Computed values

Crystal; Symmetry; System; Method; Remark; Result
amorphous ternary oxide containing indium and gallium in a mole ratio of 1 to 1; -; "O atom (neighbours Ga at 1.88 Å (which has 4 O), In at 2.04 Å (4 O), In at 2.18 Å (5 O); 2.31 Å from the defect) at an O vacancy holding one H (charge +1; as H on metal; the missing O was bonded to 3 In and 1 Ga; nearest metals In at 2.0 Å, In at 2.1 Å, Ga at 2.4 Å, In at 2.6 Å and In at 3.8 Å)"; r2SCAN ΔSCF; "not checked against measurements; a learned potential made the glass; without the cell's charged background, about 0.2 eV higher per unit of positive charge"; ΔBE(O 1s) relative to the O mean in the defect-free film 0.27 eV
amorphous Al2O3 on amorphous In3GaZn2O8; -; "O atom (bonded to 1 H at 0.99 Å, 1 Zn at 2.00 Å and 2 In at 2.17 to 2.18 Å; bonded to the added H; 7.3 Å into the amorphous In3GaZn2O8 from the interface) at interstitial H (charge +1; 6.8 Å into the amorphous In3GaZn2O8 from the interface) in a stack"; PBEsol ΔSCF on HSE06 geometries; "atoms' shifts narrowly missed their lab check; one small model of the interface"; "O 1s core-level shift with respect to the mean binding energy in the interior of a-In3GaZn2O8 without the defect 1.33 eV; initial-state contribution to the O 1s core-level shift relative to the mean line position inside defect-free amorphous In3GaZn2O8 0.62 eV; core-hole relaxation contribution to the O 1s chemical shift vs. the defect-free a-In3GaZn2O8 interior average 0.71 eV"
MgO; -; cadmium substitutional on magnesium (Cd_Mg), charge 0, atom: O with 5 Mg at 2.01 to 2.13 Å and 1 Cd at 2.23 Å, 2.2 Å from the defect; PBEsol ΔSCF on r2SCAN geometries; such values missed their lab check; change in oxygen 1s binding energy from its perfect-crystal value -0.12 eV
cubic Sc2O3; -; hydrogen-vacancy pair (H_i–V_O), charge +1, atom: O with 4 Sc at 2.02 to 2.18 Å, 4.2 Å from the defect; HSE06 ΔSCF on r2SCAN geometries; "such values missed their lab check; the H fills the vacancy"; change in oxygen 1s binding energy from its perfect-crystal value 0.40 eV
Al2O3 on Ge(001); -; "O atom (bonded to 2 Al at 1.82 to 1.88 Å and 1 Ge at 1.86 Å; 2.0 Å from the defect's centre; 1.7 Å into the amorphous Al2O3 from the interface) at a Ge dangling bond (backed by three Ge) with added F (charge 0; 0.1 Å into the amorphous Al2O3 from the interface) in a stack"; r2SCAN ΔSCF on HSE06 geometries; "atoms' shifts narrowly missed their lab check; one small model of the interface; includes a wider rearrangement of the stack"; O 1s core-level shift (CLS) referenced to the same atom in the defect-free cell 1.84 eV
α-cristobalite SiO2(101) with 4.9 single silanols per nm²; -; "O atom (in Cl2HOV; bonded to H and V; donating an H bond to O) of the adsorbed product of the step O-VCl3* + H2O → O-VCl2(OH)* + HCl (earlier: VCl4 binds at O-H and loses Cl as HCl), coverage 0.61 per nm²"; HSE06 ΔSCF on r2SCAN+rVV10 geometries; "not checked against measurements; the product may have lower forms"; O 1s core-level shift with respect to O bound to 2 H atoms in gaseous H2O -2.39 eV
SiO2 on 4H-SiC(0001) and (000-1); -; "O atom (bonded to 3 Si at 1.80 to 1.90 Å; 2.6 Å from the defect's centre; 0.4 Å into the 4H-SiC from the interface at the C face (000-1) of 4H-SiC) at a Si vacancy (charge +1; spin moment 1 μB; 1.4 Å into the 4H-SiC from the interface at the C face (000-1) of 4H-SiC) in a stack"; HSE06 ΔSCF; "atoms' shifts narrowly missed their lab check; one small model of the interface; the mean of any spin-split line; atoms move off their sites; includes this model's interface dipole"; O 1s core-level shift with respect to the mean binding energy in the interior of a-SiO2 without the defect 1.58 eV
Si(100)-(2×1), with one Cl on each dimer atom; -; "O atom (in C4H11O3P; bonded to H and P; donating an H bond to Cl; one of 2 alike) of reacted BuPO3H2 (bonded to the surface, from which Cl came loose), coverage 0.42 per nm²"; HSE06 ΔSCF on r2SCAN+rVV10 geometries; "not checked against measurements; other products may be lower"; core-level O 1s binding-energy shift (relative to O bonded to H and P in gaseous BuPO3H2) -0.45 eV
β-Ga2O3; C2/m; In on Ga's site next to Ti on Ga's site, charge +1, on the Ga site with 6 O at 1.94 to 2.07 Å, atom: O with 1 Ga at 1.87 Å, 1 Ti at 1.87 Å and 1 In at 2.16 Å, 1.9 Å from the defect; PBEsol ΔSCF on r2SCAN geometries; such values missed their lab check; "ΔEB(O 1s) relative to the same site in the perfect lattice 0.59 eV; O 1s binding energy minus its site-averaged value in the defect-free lattice 0.37 eV"
hexagonal La2O3; -; vacancy-yttrium pair (V_La–Y_La), charge -3, atom: O with 1 Y at 2.19 Å and 2 La at 2.28 Å, 2.2 Å from the defect; r2SCAN ΔSCF; such values missed their lab check; "ΔEB(O 1s) relative to the same site in the perfect lattice -0.63 eV; O 1s binding energy minus its site-averaged value in the defect-free lattice -0.50 eV; initial-state O 1s binding-energy shift with respect to the corresponding site in the pristine crystal -0.69 eV; screening contribution to the O 1s binding-energy shift with respect to the corresponding site in the pristine crystal 0.06 eV"
Al2O3 on In-terminated InP(001); -; "O atom (bonded to 2 Al at 1.76 Å and 1 In at 2.15 Å; 4.3 Å from the defect's centre; 1.3 Å into the amorphous Al2O3 from the interface) at an In dangling bond (backed by two P and one O) (charge 0; spin moment 1 μB; 0.4 Å into the InP from the interface) in a stack"; r2SCAN ΔSCF on HSE06 geometries; "atoms' shifts narrowly missed their lab check; one small model of the interface; the mean of any spin-split line"; O 1s core-level shift (CLS) referenced to the same atom in the defect-free cell 0.04 eV
amorphous ternary oxide containing indium and zinc in a mole ratio of 5 to 1; -; "O atom (neighbours In at 2.17 Å (which has 5 O), In at 2.20 Å (5 O), In at 2.29 Å (5 O), In at 2.45 Å (5 O); 2.4 Å from the defect) at an O vacancy (charge +2; the missing O was bonded to 3 In; nearest metals In at 2.5 Å, In at 2.6 Å, In at 2.6 Å, In at 3.4 Å and In at 3.4 Å)"; LAK ΔSCF on r2SCAN geometries; "not checked against measurements; a learned potential made the glass; without the cell's charged background, about 0.2 eV higher per unit of positive charge"; ΔBE(O 1s) relative to the O mean in the defect-free film 0.76 eV
rhombohedral LaAlO3; -; hafnium substitutional on aluminum (Hf_Al), charge +1, atom: O with 1 Al at 1.85 Å, 1 Hf at 2.02 Å and 4 La at 2.53 to 3.01 Å, 2.0 Å from the defect; PBEsol ΔSCF on r2SCAN geometries; such values missed their lab check; change in oxygen 1s binding energy from its perfect-crystal value 0.38 eV
monoclinic HfO2; -; lithium-scandium pair (Li_i–Sc_Hf), charge 0, atom: O with 2 Hf at 2.05 to 2.12 Å, 1 Li at 2.09 Å and 1 Sc at 2.12 Å, 2.1 Å from the defect; PBEsol ΔSCF on r2SCAN geometries; such values missed their lab check; "ΔEB(O 1s) relative to the same site in the perfect lattice -0.22 eV; O 1s binding energy minus its site-averaged value in the defect-free lattice -0.46 eV"
a-HfO2/a-InGa3Zn2O8 stack; -; "O atom (bonded to 1 H at 1.00 Å and 3 Ga at 1.97 to 2.20 Å; bonded to the added H; 3.2 Å into the amorphous InGa3Zn2O8 from the interface) at Ti on Ga's site with added H (charge +2; 2.7 Å into the amorphous InGa3Zn2O8 from the interface) in a stack"; PBEsol ΔSCF on HSE06 geometries; "atoms' shifts narrowly missed their lab check; one small model of the interface; includes a wider rearrangement of the stack"; "O 1s core-level shift with respect to the mean binding energy in the interior of a-InGa3Zn2O8 without the defect 0.89 eV; initial-state contribution to the O 1s core-level shift relative to the mean line position inside defect-free amorphous InGa3Zn2O8 0.54 eV; core-hole relaxation contribution to the O 1s chemical shift vs. the defect-free a-InGa3Zn2O8 interior average 0.35 eV"
amorphous Si3N4 (NH2: 4.3 nm⁻², NH: 4.3 nm⁻²); -; "O atom (in a molecule with no bond to the surface; bonded to C; accepting an H bond from N) of intact adsorbed acetic acid, coverage 0.86 per nm²"; r2SCAN ΔSCF on r2SCAN+rVV10 geometries; "not checked against measurements; one small patch, and a learned potential made the glass; the surface is metastable, as it has a lower form"; "ΔBE(O 1s) vs. O bonded to C in AcOH(g) -2.27 eV; initial-state component of the O 1s binding energy shift with respect to O bound to C in gaseous AcOH -0.83 eV; core-hole screening part of the O 1s CLS relative to O bonded to C in an isolated AcOH molecule -1.44 eV"
amorphous ternary oxide containing gallium and zinc in a mole ratio of 1 to 5; -; "O atom (of a hydroxyl; neighbours Zn at 2.16 Å (which has 4 O), Zn at 2.19 Å (4 O), Zn at 2.19 Å (4 O); H at 0.974 Å; 0.97 Å from the defect) at interstitial H (charge -1; as a hydroxyl; nearest metals Zn at 2.3 Å, Zn at 2.5 Å, Zn at 2.8 Å, Zn at 3.0 Å and Zn at 3.4 Å)"; LAK ΔSCF on r2SCAN geometries; "a learned potential made the glass; metals trap two of the electrons, and in HSE06 such forms are almost never as stable as charge +1; includes a lasting rearrangement of the glass; without the cell's charged background, about 0.2 eV higher per unit of positive charge"; ΔBE(O 1s) relative to the O mean in the defect-free film 1.11 eV
GaP; -; silicon-oxygen pair (Si_Ga–O_P), charge 0, atom: O with 1 Si at 1.62 Å and 1 Ga at 1.97 Å, part of the defect; r2SCAN ΔSCF; "such values missed their lab check; one k-point can split like atoms by about 0.3 eV"; "O 1s BE shift referenced to the oxygen-on-phosphorus defect with charge +1 -0.51 eV; initial-state contribution to the O 1s core-level shift relative to substitutional O on the P site in charge state +1 -1.07 eV; O 1s XPS shift due to final-state effects (referenced to oxygen substituting for phosphorus in the +1 charge state) 0.56 eV"
p(2×2)-O/Ir(111) (0.25 ML, fcc hollow); -; "O atom (in C3CoNO4; bonded to N) of reacted Co(CO)3(NO) (split into C2CoNO3 (on Ir) and CO (on Ir and O)), coverage 0.98 per nm²"; r2SCAN ΔSCF on r2SCAN+rVV10 geometries; "not checked against measurements; other products may be lower"; "ΔBE(O 1s) vs. O bonded to N in Co(CO)3(NO)(g) (adsorbate-free surface work function Φ added) -3.53 eV; O 1s BE shift, initial-state part (adsorbate-free surface WF added, reference: O bonded to N in gas-phase Co(CO)3(NO)) -0.69 eV; O 1s BE shift due to final-state effects, referenced to O bound to N in Co(CO)3(NO) vapor (WF of the adsorbate-free surface added to the BE) -2.84 eV"
amorphous In-Ga-Zn oxide (In:Ga:Zn = 10:1:1); -; "O atom (neighbours In at 2.11 Å (which has 5 O), In at 2.15 Å (6 O), In at 2.23 Å (4 O), In at 2.38 Å (6 O); 1.89 Å from the defect) at an O vacancy (charge 0; the missing O was bonded to 3 In; nearest metals In at 2.1 Å, In at 2.2 Å, In at 2.8 Å, In at 3.6 Å and In at 3.6 Å)"; r2SCAN ΔSCF; "not checked against measurements; a learned potential made the glass; it may ionize in a larger cell; includes a lasting rearrangement of the glass"; ΔBE(O 1s) relative to the O mean in the defect-free film 0.05 eV
amorphous Ga-Zn oxide (Ga:Zn = 5:1); -; "O atom (neighbours Ga at 1.81 Å (which has 4 O), Ga at 1.93 Å (5 O), Zn at 1.97 Å (4 O); 2.85 Å from the defect) at an O vacancy (charge +2; the missing O was bonded to 2 Ga and 1 Zn; nearest metals Ga at 1.6 Å, Ga at 2.4 Å, Zn at 2.8 Å, Ga at 3.4 Å and Ga at 3.6 Å)"; HSE06 ΔSCF on r2SCAN geometries; "not checked against measurements; a learned potential made the glass; without the cell's charged background, about 0.2 eV higher per unit of positive charge"; ΔBE(O 1s) relative to the O mean in the defect-free film -0.04 eV
clean (111) surface of copper; -; "O atom (in OH; bonded to H, and to 3 Cu of the surface) of reacted HNO3 (split into NO2 (on Cu) and OH (on Cu)), coverage 1.14 per nm²"; PBEsol ΔSCF on r2SCAN+rVV10 geometries; "not checked against measurements; other products may be lower"; O 1s BE shift (adsorbate-free surface WF added, ref. O bound to H and N in HNO3 gas) -5.03 eV
amorphous InGaZnO4 (cooled at 3 K/ps); -; "O atom (of those within 4 Å) whose 1s level changes most at an O vacancy holding one H (charge -1; with two electrons trapped on metals)"; LAK ΔSCF on r2SCAN geometries; "not checked against measurements; a learned potential made the glass; without the cell's charged background, about 0.2 eV higher per unit of positive charge; some sites may ionize in a larger cell; some sites include a lasting rearrangement of the glass; most sites are probably less stable than at charge +1"; "O 1s XPS binding-energy shift from the element's mean in the defect-free film (29-site average) -0.41 eV; Eb(O 1s, lowest of 29 sites) − Eb(O 1s, defect-free film mean) -1.19 eV; O 1s core-level binding energy shift relative to the O average in the defect-free film (maximum over 29 sites) 0.41 eV; O 1s core-level binding energy shift relative to the O average in the defect-free film, averaged over the 3 sites bonded to 2 Ga and 1 Zn -0.30 eV; O 1s core-level binding energy shift relative to the O average in the defect-free film, averaged over the 3 sites bonded to 1 Ga and 2 Zn -0.59 eV; O 1s core-level binding energy shift relative to the O average in the defect-free film, averaged over the 4 sites bonded to 1 In and 2 Ga -0.34 eV"
HfZrO4; Pc; lanthanum-carbon pair (La_Hf–C_O), polar orthorhombic phase, Hf and Zr in alternate (001) planes, charge -1, on the O site with 2 Hf at 2.12 to 2.24 Å and 2 Zr at 2.15 to 2.26 Å, atom: O with 1 Zr at 2.02 Å, 1 Hf at 2.05 Å and 1 La at 2.29 Å, 2.3 Å from the defect; HSE06 ΔSCF on r2SCAN geometries; such values missed their lab check; "ΔEB(O 1s) relative to the same site in the perfect lattice -0.48 eV; O 1s binding energy minus its site-averaged value in the defect-free lattice -0.72 eV"
amorphous mixed oxide of indium, gallium and zinc in the atomic proportions 1:3:2; -; "O atom (of a hydroxyl; neighbours Zn at 2.08 Å (which has 4 O), Zn at 2.08 Å (4 O), In at 2.17 Å (6 O); H at 0.987 Å; 0.99 Å from the defect) at interstitial H (charge +1; as a hydroxyl; nearest metals Zn at 2.5 Å, Zn at 2.5 Å, In at 2.6 Å, In at 2.7 Å and In at 2.8 Å)"; LAK ΔSCF on r2SCAN geometries; "a learned potential made the glass; without the cell's charged background, about 0.2 eV higher per unit of positive charge"; ΔBE(O 1s) relative to the O mean in the defect-free film 1.79 eV
amorphous HfO2 on amorphous Al2O3; -; "O atom (bonded to 3 Al at 1.73 to 1.87 Å; 4.8 Å from the defect's centre; 4.2 Å into the amorphous Al2O3 from the interface) at an O vacancy (charge 0; 3.1 Å into the amorphous Al2O3 from the interface) in a stack"; PBEsol ΔSCF on HSE06 geometries; "atoms' shifts narrowly missed their lab check; one small model of the interface"; "O 1s core-level shift (CLS) referenced to the same atom in the defect-free cell -0.07 eV; initial-state O 1s binding energy shift relative to the same atom in the defect-free structure -0.11 eV; core-hole screening contribution to the O 1s shift with respect to the same atom in the absence of the defect 0.04 eV"
SiO2 on Si(110); -; "O atom (bonded to 2 Si at 1.61 to 1.62 Å with an angle of 165°; 2.4 Å from the defect's centre; 3.0 Å into the amorphous SiO2 from the interface) at an O vacancy (charge 0; 0.9 Å into the amorphous SiO2 from the interface) in a stack"; r2SCAN ΔSCF on HSE06 geometries; "atoms' shifts narrowly missed their lab check; one small model of the interface"; O 1s core-level shift with respect to the mean binding energy in the interior of a-SiO2 without the defect -0.27 eV
amorphous ternary oxide containing gallium and zinc in a mole ratio of 1 to 2; -; "O atom (neighbours Ga at 1.82 Å (which has 4 O), Zn at 1.93 Å (4 O), Zn at 2.10 Å (5 O); 2.74 Å from the defect) at interstitial H (charge -1; as H on metal; nearest metals Zn at 1.6 Å, Zn at 1.7 Å, Zn at 2.9 Å, Zn at 3.1 Å and Ga at 3.2 Å)"; HSE06 ΔSCF on r2SCAN geometries; "not checked against measurements; a learned potential made the glass; usually not the lowest form at this charge; without the cell's charged background, about 0.2 eV higher per unit of positive charge"; ΔBE(O 1s) relative to the O mean in the defect-free film -0.85 eV
RuAl(110) (clean surface); -; "O atom (bonded to C; O-C 1.15 Å; one of 2 alike) of intact adsorbed dicobalt hexacarbonyl tert-butylacetylene, coverage 1.00 per nm²"; PBEsol ΔSCF on r2SCAN+rVV10 geometries; "not checked against measurements; partly dissociated, with a bond stretched by over 18%; at best metastable, as a reacted form is lower; a charge-transfer final state, so the main line may lie higher"; ΔEB(O 1s) + Φ(adsorbate-free surface), relative to gaseous Co2(CO)6(HC≡CtBu), O bonded to C -2.49 eV
amorphous In-Ga-Zn oxide (In:Ga:Zn = 5:1:6); -; "O atom (neighbours Zn at 1.94 Å (which has 3 O), Zn at 1.97 Å (4 O), Zn at 1.99 Å (3 O), Zn at 2.03 Å (4 O); 2.61 Å from the defect) at an O vacancy (charge 0; the missing O was bonded to 2 In and 2 Zn; nearest metals In at 1.7 Å, Zn at 1.7 Å, In at 2.4 Å, Zn at 2.7 Å and Zn at 3.1 Å)"; r2SCAN ΔSCF; "not checked against measurements; a learned potential made the glass"; ΔBE(O 1s) relative to the O mean in the defect-free film 0.39 eV
a-Al2O3-coated MoS2 monolayer; -; "O atom (bonded to 2 Al at 1.70 to 1.71 Å with an angle of 111°; 0.0 Å from the defect's centre; 1.6 Å into the amorphous Al2O3 from the interface) at an O dangling bond (backed by two Al) (charge -1; 1.6 Å into the amorphous Al2O3 from the interface) in a stack"; r2SCAN ΔSCF on HSE06+D3(BJ) geometries; "atoms' shifts narrowly missed their lab check; one small model of the interface"; O 1s core-level shift (CLS) referenced to the same atom in the defect-free cell -4.25 eV
SiO2/Si0.25Ge0.75(001) stack (unstrained substrate); -; "O atom (bonded to 2 Si at 1.61 to 1.68 Å with an angle of 119°; 3.1 Å from the defect's centre; 0.4 Å into the amorphous SiO2 from the interface) at a Ge dangling bond (backed by two Si and one Ge) (charge -1; 0.9 Å into the Si0.25Ge0.75 from the interface) in a stack"; PBEsol ΔSCF on HSE06 geometries; "atoms' shifts narrowly missed their lab check; one small model of the interface; the alloy is an ordered stand-in"; "O 1s core-level shift (CLS) referenced to the same atom in the defect-free cell -0.47 eV; initial-state O 1s binding energy shift relative to the same atom in the defect-free structure -0.43 eV; core-hole screening contribution to the O 1s shift with respect to the same atom in the absence of the defect -0.04 eV"